* Sr2MgH2O2 (I4/mmm): hybrid DFT (HSE06) computed electronic band gap 4.3 eV